{"formula": "Pr2O2CN2", "sg": "#164", "xc": "r2SCAN", "vibrational Helmholtz free energy at 50 K [meV/atom]": 80, "vibrational Helmholtz free energy at 100 K [meV/atom]": 79, "vibrational Helmholtz free energy at 200 K [meV/atom]": 68, "vibrational Helmholtz free energy at 298 K [meV/atom]": 51, "vibrational Helmholtz free energy at 600 K [meV/atom]": -39, "vibrational Helmholtz free energy at 1000 K [meV/atom]": -210}
{"formula": "V3AlC", "sg": "Cmcm", "xc": "r2SCAN", "vibrational Helmholtz free energy at 50 K [meV/atom]": 63, "vibrational Helmholtz free energy at 100 K [meV/atom]": 62, "vibrational Helmholtz free energy at 200 K [meV/atom]": 54, "vibrational Helmholtz free energy at 298 K [meV/atom]": 38, "vibrational Helmholtz free energy at 600 K [meV/atom]": -47, "vibrational Helmholtz free energy at 1000 K [meV/atom]": -216}
{"formula": "PdNiAg2O4", "sg": "#10", "xc": "r2SCAN+U", "vibrational Helmholtz free energy at 50 K [meV/atom]": 61, "vibrational Helmholtz free energy at 100 K [meV/atom]": 58, "vibrational Helmholtz free energy at 200 K [meV/atom]": 47, "vibrational Helmholtz free energy at 298 K [meV/atom]": 28, "vibrational Helmholtz free energy at 600 K [meV/atom]": -68, "vibrational Helmholtz free energy at 1000 K [meV/atom]": -250}
{"formula": "HP-bismuth(III) oxide", "xc": "r2SCAN", "vibrational Helmholtz free energy at 50 K [meV/atom]": 45, "vibrational Helmholtz free energy at 100 K [meV/atom]": 41, "vibrational Helmholtz free energy at 200 K [meV/atom]": 24, "vibrational Helmholtz free energy at 298 K [meV/atom]": -3, "vibrational Helmholtz free energy at 600 K [meV/atom]": -124, "vibrational Helmholtz free energy at 1000 K [meV/atom]": -342}
{"formula": "Ta2Zn3O8", "sg": "#15", "xc": "r2SCAN", "vibrational Helmholtz free energy at 50 K [meV/atom]": 66, "vibrational Helmholtz free energy at 100 K [meV/atom]": 64, "vibrational Helmholtz free energy at 200 K [meV/atom]": 53, "vibrational Helmholtz free energy at 298 K [meV/atom]": 36, "vibrational Helmholtz free energy at 600 K [meV/atom]": -55, "vibrational Helmholtz free energy at 1000 K [meV/atom]": -231}
{"formula": "thallium(I) chromate", "sg": "#12", "xc": "r2SCAN", "vibrational Helmholtz free energy at 50 K [meV/atom]": 54, "vibrational Helmholtz free energy at 100 K [meV/atom]": 47, "vibrational Helmholtz free energy at 200 K [meV/atom]": 23, "vibrational Helmholtz free energy at 298 K [meV/atom]": -9, "vibrational Helmholtz free energy at 600 K [meV/atom]": -144, "vibrational Helmholtz free energy at 1000 K [meV/atom]": -380}
{"formula": "SnMgAg2S4", "sg": "#111", "xc": "r2SCAN", "vibrational Helmholtz free energy at 50 K [meV/atom]": 33, "vibrational Helmholtz free energy at 100 K [meV/atom]": 28, "vibrational Helmholtz free energy at 200 K [meV/atom]": 6, "vibrational Helmholtz free energy at 298 K [meV/atom]": -26, "vibrational Helmholtz free energy at 600 K [meV/atom]": -167, "vibrational Helmholtz free energy at 1000 K [meV/atom]": -412}
{"formula": "t-CPPD (Ca2P2O7·2H2O)", "xc": "r2SCAN", "vibrational Helmholtz free energy at 50 K [meV/atom]": 141, "vibrational Helmholtz free energy at 100 K [meV/atom]": 140, "vibrational Helmholtz free energy at 200 K [meV/atom]": 133, "vibrational Helmholtz free energy at 298 K [meV/atom]": 121, "vibrational Helmholtz free energy at 600 K [meV/atom]": 55, "vibrational Helmholtz free energy at 1000 K [meV/atom]": -79}
{"formula": "Heusler GaMnCo2", "sg": "#225", "xc": "r2SCAN", "vibrational Helmholtz free energy at 50 K [meV/atom]": 40, "vibrational Helmholtz free energy at 100 K [meV/atom]": 38, "vibrational Helmholtz free energy at 200 K [meV/atom]": 26, "vibrational Helmholtz free energy at 298 K [meV/atom]": 3, "vibrational Helmholtz free energy at 600 K [meV/atom]": -108, "vibrational Helmholtz free energy at 1000 K [meV/atom]": -314}
{"formula": "SnFeBi2O6", "sg": "#14", "xc": "r2SCAN+U", "vibrational Helmholtz free energy at 50 K [meV/atom]": 52, "vibrational Helmholtz free energy at 100 K [meV/atom]": 49, "vibrational Helmholtz free energy at 200 K [meV/atom]": 36, "vibrational Helmholtz free energy at 298 K [meV/atom]": 14, "vibrational Helmholtz free energy at 600 K [meV/atom]": -92, "vibrational Helmholtz free energy at 1000 K [meV/atom]": -290}
{"formula": "TiTl2O3", "sg": "#62", "xc": "r2SCAN", "vibrational Helmholtz free energy at 50 K [meV/atom]": 48, "vibrational Helmholtz free energy at 100 K [meV/atom]": 42, "vibrational Helmholtz free energy at 200 K [meV/atom]": 22, "vibrational Helmholtz free energy at 298 K [meV/atom]": -7, "vibrational Helmholtz free energy at 600 K [meV/atom]": -135, "vibrational Helmholtz free energy at 1000 K [meV/atom]": -362}
{"formula": "calcium triphosphide", "sg": "#2", "xc": "r2SCAN", "vibrational Helmholtz free energy at 50 K [meV/atom]": 47, "vibrational Helmholtz free energy at 100 K [meV/atom]": 45, "vibrational Helmholtz free energy at 200 K [meV/atom]": 32, "vibrational Helmholtz free energy at 298 K [meV/atom]": 11, "vibrational Helmholtz free energy at 600 K [meV/atom]": -96, "vibrational Helmholtz free energy at 1000 K [meV/atom]": -295}
{"formula": "Al9Pt3Ca2", "sg": "#63", "xc": "r2SCAN", "vibrational Helmholtz free energy at 50 K [meV/atom]": 43, "vibrational Helmholtz free energy at 100 K [meV/atom]": 41, "vibrational Helmholtz free energy at 200 K [meV/atom]": 28, "vibrational Helmholtz free energy at 298 K [meV/atom]": 5, "vibrational Helmholtz free energy at 600 K [meV/atom]": -105, "vibrational Helmholtz free energy at 1000 K [meV/atom]": -310}
{"formula": "stannite SnHgCu2Te4", "xc": "r2SCAN+rVV10", "vibrational Helmholtz free energy at 50 K [meV/atom]": 19, "vibrational Helmholtz free energy at 100 K [meV/atom]": 11, "vibrational Helmholtz free energy at 200 K [meV/atom]": -18, "vibrational Helmholtz free energy at 298 K [meV/atom]": -60, "vibrational Helmholtz free energy at 600 K [meV/atom]": -230, "vibrational Helmholtz free energy at 1000 K [meV/atom]": -516}
{"formula": "Pd3K2S4", "sg": "#70", "xc": "r2SCAN", "vibrational Helmholtz free energy at 50 K [meV/atom]": 32, "vibrational Helmholtz free energy at 100 K [meV/atom]": 27, "vibrational Helmholtz free energy at 200 K [meV/atom]": 7, "vibrational Helmholtz free energy at 298 K [meV/atom]": -25, "vibrational Helmholtz free energy at 600 K [meV/atom]": -163, "vibrational Helmholtz free energy at 1000 K [meV/atom]": -405}
{"formula": "defect chalcopyrite zinc aluminum selenide", "xc": "r2SCAN", "vibrational Helmholtz free energy at 50 K [meV/atom]": 36, "vibrational Helmholtz free energy at 100 K [meV/atom]": 32, "vibrational Helmholtz free energy at 200 K [meV/atom]": 14, "vibrational Helmholtz free energy at 298 K [meV/atom]": -15, "vibrational Helmholtz free energy at 600 K [meV/atom]": -144, "vibrational Helmholtz free energy at 1000 K [meV/atom]": -374}
{"formula": "PdNiGe", "sg": "#129", "xc": "r2SCAN", "vibrational Helmholtz free energy at 50 K [meV/atom]": 32, "vibrational Helmholtz free energy at 100 K [meV/atom]": 28, "vibrational Helmholtz free energy at 200 K [meV/atom]": 10, "vibrational Helmholtz free energy at 298 K [meV/atom]": -19, "vibrational Helmholtz free energy at 600 K [meV/atom]": -150, "vibrational Helmholtz free energy at 1000 K [meV/atom]": -384}
{"formula": "CuLa2CsSe4", "sg": "#63", "xc": "r2SCAN+rVV10", "vibrational Helmholtz free energy at 50 K [meV/atom]": 20, "vibrational Helmholtz free energy at 100 K [meV/atom]": 14, "vibrational Helmholtz free energy at 200 K [meV/atom]": -13, "vibrational Helmholtz free energy at 298 K [meV/atom]": -52, "vibrational Helmholtz free energy at 600 K [meV/atom]": -215, "vibrational Helmholtz free energy at 1000 K [meV/atom]": -491}
{"formula": "LaAlB2O6", "sg": "#148", "xc": "r2SCAN", "vibrational Helmholtz free energy at 50 K [meV/atom]": 101, "vibrational Helmholtz free energy at 100 K [meV/atom]": 99, "vibrational Helmholtz free energy at 200 K [meV/atom]": 92, "vibrational Helmholtz free energy at 298 K [meV/atom]": 80, "vibrational Helmholtz free energy at 600 K [meV/atom]": 11, "vibrational Helmholtz free energy at 1000 K [meV/atom]": -130}
{"formula": "orthorhombic thulium cobaltite", "xc": "r2SCAN+U", "vibrational Helmholtz free energy at 50 K [meV/atom]": 71, "vibrational Helmholtz free energy at 100 K [meV/atom]": 70, "vibrational Helmholtz free energy at 200 K [meV/atom]": 63, "vibrational Helmholtz free energy at 298 K [meV/atom]": 48, "vibrational Helmholtz free energy at 600 K [meV/atom]": -31, "vibrational Helmholtz free energy at 1000 K [meV/atom]": -191}
{"formula": "CsPdAlF6", "sg": "Pnma", "xc": "r2SCAN", "vibrational Helmholtz free energy at 50 K [meV/atom]": 51, "vibrational Helmholtz free energy at 100 K [meV/atom]": 48, "vibrational Helmholtz free energy at 200 K [meV/atom]": 32, "vibrational Helmholtz free energy at 298 K [meV/atom]": 8, "vibrational Helmholtz free energy at 600 K [meV/atom]": -103, "vibrational Helmholtz free energy at 1000 K [meV/atom]": -309}
{"formula": "NbCs2F6", "sg": "#164", "xc": "r2SCAN", "vibrational Helmholtz free energy at 50 K [meV/atom]": 36, "vibrational Helmholtz free energy at 100 K [meV/atom]": 31, "vibrational Helmholtz free energy at 200 K [meV/atom]": 9, "vibrational Helmholtz free energy at 298 K [meV/atom]": -23, "vibrational Helmholtz free energy at 600 K [meV/atom]": -162, "vibrational Helmholtz free energy at 1000 K [meV/atom]": -404}
{"formula": "InSc2S4", "sg": "#227", "xc": "r2SCAN", "vibrational Helmholtz free energy at 50 K [meV/atom]": 37, "vibrational Helmholtz free energy at 100 K [meV/atom]": 34, "vibrational Helmholtz free energy at 200 K [meV/atom]": 18, "vibrational Helmholtz free energy at 298 K [meV/atom]": -7, "vibrational Helmholtz free energy at 600 K [meV/atom]": -129, "vibrational Helmholtz free energy at 1000 K [meV/atom]": -349}
{"formula": "krausite (KFe(SO4)2·H2O)", "xc": "r2SCAN+U", "vibrational Helmholtz free energy at 50 K [meV/atom]": 118, "vibrational Helmholtz free energy at 100 K [meV/atom]": 116, "vibrational Helmholtz free energy at 200 K [meV/atom]": 107, "vibrational Helmholtz free energy at 298 K [meV/atom]": 91, "vibrational Helmholtz free energy at 600 K [meV/atom]": 15, "vibrational Helmholtz free energy at 1000 K [meV/atom]": -136}